Simulation summary

| formula | system | functional | remark | result |
|---|---|---|---|---|
| Ta-doped Rh Σ5 (210)[001] symmetric tilt grain boundary (fcc) | on a Rh site at a distance of 1.8 Å from the grain boundary plane, 1 solute atom per 0.81 nm² of boundary | r²SCAN | this method missed its lab check | segregation energy from a substitutional site in bulk Rh (negative if bound) -0.04 eV |
| sulfur at the coincidence-lattice interface of rhodium (111) with the tantalum-terminated (0001) face of WC-type TaN | solute coverage 1 atom per 1.00 nm², 16:13 coincidence cell, 13.9° rotation, TaN strained 1.5% and 1.5% | GGA-PBEsol | not checked against measurements; an idealized interface, with no sites tried inside the TaN | segregation energy from a substitutional site in bulk Rh (negative if bound) (most stable site) -0.75 eV |